DFT results

| crystal | space group | system | functional | remark | result |
|---|---|---|---|---|---|
| FeSrBa$_{2}$O$_{6}$ | Fm$\bar{3}$m, no. 225 | - | LDA+U | - | electronic density of states near the Fermi level (within about 0.2 eV) 0.535 states/eV per atom; electron spin polarization in an energy window around E$_{F}$ -70.73 %; largest atomic spin magnetic moment 2.802 μ_B |
| ordered AlP$_{0.4}$As$_{0.2}$Sb$_{0.4}$ | Imm2, no. 44 | at 1.5 GPa | HSE06 hybrid DFT | - | calculated minimum direct band gap 1.520 eV |
| Al$_{3}$Co$_{2}$Fe$_{3}$ | R3m, no. 160 | at 12 GPa | EAM (force field) | - | V/N 11.9 Å³/atom |
| IrLiTlCl$_{6}$ | P312, no. 149 | - | r2SCAN meta-GGA | - | calculated bandgap energy 0.00 eV |
| 2H-WSe2 | P63/mmc | - | DFT (PBEsol) | - | electron effective mass 0.49 m_0 |
| Cd$_{3}$SnSeTe$_{3}$ | R3m, no. 160 | - | r2SCAN meta-GGA | - | density ρ 5.278 g/cm^3; mean nearest-neighbor separation 2.809 Å; a-axis length 4.664 Å; lattice parameter c 45.97 Å; average of the 4 shortest interatomic distances from the Sn site 2.946 Å |
| Mo$_{2}$Na$_{8}$N$_{4}$SO$_{3}$ | P1, no. 1 | - | r2SCAN meta-GGA | - | a-axis length 6.141 Å; b-axis lattice constant 6.161 Å; lattice parameter c 8.711 Å; density ρ 2.942 g/cm^3; mean nearest-neighbor separation 2.085 Å; minimum first-shell coordination distance d$_{min}$ of O 1.864 Å |
| V$_{2}$CuSe$_{4}$ | C2/m, no. 12 | - | DFT (PBEsol) | - | electronic density of states near the Fermi level (within about 0.2 eV) 0.714 states/eV per atom |
| CuMnSc$_{2}$Si$_{4}$ | Amm2, no. 38 | - | BEEF-vdW | - | V/N 14.6 Å³/atom |
| Al$_{4}$CuCo$_{3}$ | P2/m, no. 10 | - | PET-OMat-S (machine-learned potential) | - | enthalpy of formation -0.40 eV atom⁻¹ |
| AlRh$_{4}$Ti$_{5}$ | P4/mmm, no. 123 | - | DFT-LDA | - | V/N 14.3 Å³/atom |
| ordered KRu$_{2}$As$_{1.5}$P$_{0.5}$ | Amm2, no. 38 | - | r2SCAN meta-GGA | - | K$_{0}$ 41 GPa |
| SrKCO$_{3}$F | P$\bar{6}$m2, no. 187 | -1% biaxial strain in the (0001) plane | DFT (PBEsol) | - | E$_{strain}$ 1.597 meV per atom; average in-plane stress (σ$_{xx}$ + σ$_{yy}$)/2 (tensile > 0) -1.293 GPa |
| TaCo2 | Fd-3m | -4.5% uniaxial strain along [111], other dimensions held | PBEsol+DMFT | - | largest long-lived d-shell local moment in the paramagnetic state 0.265 μ_B; max. d-shell μ$_{inst}$ 1.464 μ_B; effective mass enhancement 1.338 |
| Al$_{2}$Ga$_{3}$N$_{3}$As$_{2}$ | Cm, no. 8 | - | DFT (PBEsol) | - | V/N 14.8 Å³/atom |
| PbCd3SeTe3 | Pmm2 | - | DFT (PBEsol) | - | enthalpy of formation -0.33 eV atom⁻¹ |
| SrPbSTe | R3m, no. 160 | - | PET-MAD-S 1.6+D3(BJ) (machine-learned potential) | without LO-TO splitting | top zone-centre optical mode 188 cm⁻¹ |
| ordered Sr$_{0.5}$Ca$_{0.5}$AuGa | P$\bar{3}$m1, no. 164 | -2% uniaxial strain along [0001] | OFR2 | - | V/N 22.3 Å³/atom |
| infinite-layer NiLaO$_{2}$ | - | at 15 GPa | PBEsol+U | - | calculated bandgap energy 0.00 eV |
| C$_{4}$Cl$_{3}$CoO$_{4}$Pb | R3, no. 146 | - | DD-r2SCANH | - | calculated bandgap energy 4.87 eV |
| CuIrC$_{4}$ | Cmmm, no. 65 | on the lattice of IrCuO4 | DFT (PBEsol) | - | electronic density of states near the Fermi level (within about 0.2 eV) 0.416 states/eV per atom |
| ordered Ge$_{0.5}$Si$_{0.5}$O$_{2}$ | Cmmm, no. 65 | - | rigid-ion Morse (force field) | - | K$_{0}$ 295 GPa |
| InAlB2P4 | P3m1 | - | r2SCAN meta-GGA | doubtful: the gap is so narrow that the bands may be crossed or inverted | calculated bandgap energy 0.08 eV |
| AuNi2VS4 | P-42m | on the lattice of AgNi2VS4 | N12 | - | electronic density of states near the Fermi level (within about 0.2 eV) 0.894 states/eV per atom; electron spin polarization in an energy window around E$_{F}$ -35.72 %; largest atomic spin magnetic moment 0.422 μ_B |